{"compound": "rock-salt AgCl", "space_group": "Fm-3m", "method": "PBEsol", "mean electronic relative permittivity": 5.517, "long-wavelength refractive index (mean over directions)": 2.349, "birefringence (extraordinary less ordinary index)": 0.000, "measured": "electronic permittivity = 4.01 (NaCl type), refractive index = 1.98 (infrared window material)"}
{"compound": "ordered GaP0.5Sb0.5", "space_group": "R-3m", "method": "PBEsol", "formation energy [eV per atom]": -0.04}
{"compound": "Al2Zn3Pd3", "space_group": "Pmm2", "system": "at 9 GPa", "method": "PBE", "lattice constant a [Å]": 4.185, "lattice constant b [Å]": 5.535, "lattice constant c [Å]": 4.791, "density [g/cm³]": 8.521, "mean distance to the nearest neighbour [Å]": 2.627, "shortest distance from Pd to its first shell of neighbours [Å]": 2.625}
{"compound": "ordered Hf0.75Zr0.25O2", "space_group": "Pmm2", "method": "PBE", "remark": "doubtful", "hole mass (harmonic mean over directions) [m_e]": 1.206}
{"compound": "BiHfSrKO6", "space_group": "F-43m", "method": "PBE", "remark": "doubtful", "electron effective mass [electron masses]": 0.35}
{"compound": "SnBaO2", "space_group": "P4mm", "system": "-2.25% biaxial strain in the (001) plane", "method": "PET-OMAD-S (machine-learned potential)", "volume [Å³ per atom]": 18.2}
{"compound": "BaSrRu2O6", "space_group": "P4/mmm", "system": "-4.5% biaxial strain in the (001) plane, other dimensions held", "method": "PBE", "density of states within about 0.2 eV of the Fermi level [states/eV per atom]": 0.626, "energy relative to the unstrained cell [meV/atom]": 74.47, "mean in-plane stress, positive in tension [GPa]": -21.74}
{"compound": "Fe7Mn", "space_group": "Cmmm", "system": "+1% biaxial strain in the (010) plane", "method": "RPBE", "magnetic moment [μB per atom]": 2.00}